SrZnBi2 in I4/mmm, (118) surface by r2SCAN => WF 3.49 eV
SrPd3Zn2 in P6/mmm, (30-31) surface by r2SCAN => WF 3.66 eV
BaAuSn in Imm2, (110) surface by r2SCAN => WF 2.53 eV
Cr3Si-type Mo3Al, (310) surface by r2SCAN => WF 4.36 eV
Cu7Ge3 in C2/m, (510) surface by r2SCAN => WF 4.67 eV
Mn5As4 in Cmc21, (130) surface by r2SCAN => WF 4.60 eV
CaF2-type NiSi2, (110) surface, NM calculation by r2SCAN => WF 4.61 eV [measured: NiSi2 (Fm-3m): work function = 5.03 eV]
Li3Pd4Sb in I4/mmm, (101) surface by r2SCAN => WF 3.50 eV
Mn5Al in Cmmm, (100) surface by r2SCAN => WF 4.34 eV
Ba5SnI5 in C2/m, (010) surface by r2SCAN => WF 1.88 eV
Sr2CuGa3 in Fmmm, (100) surface by r2SCAN => WF 2.38 eV
perovskite PbRuO3 in Pnma, (011) surface by r2SCAN => WF 4.13 eV
Ca3In4Sn in Cmcm, (114) surface by r2SCAN+rVV10 => WF 3.78 eV
Sr5Hg2 in C2/c, (11-1) surface by r2SCAN => WF 2.65 eV
Sc3Sb2Se in Immm, (010) surface by r2SCAN => WF 3.54 eV
Zr3P in P42/n, (101) surface by r2SCAN => WF 3.46 eV
TlEr3Te2 in Immm, (103) surface by r2SCAN+rVV10 => WF 3.61 eV
Hf2Pd in I4/mcm, (101) surface by r2SCAN => WF 3.83 eV
GeSiTe3 in P-31m, (10-13) surface by r2SCAN+rVV10 => WF 4.92 eV
YCu2Sb2 in Cmcm, (151) surface by r2SCAN+rVV10 => WF 4.37 eV
Nd2Ta3Si4 in P21/c, (110) surface by r2SCAN => WF 2.57 eV
CaRh3Ge7 in R-3c, (11-26) surface by r2SCAN+rVV10 => WF 4.47 eV
Zr5Ge4 in P41212, (100) surface by r2SCAN => WF 3.96 eV
Sc2ZnGe2 in P4/mbm, (100) surface by r2SCAN => WF 4.23 eV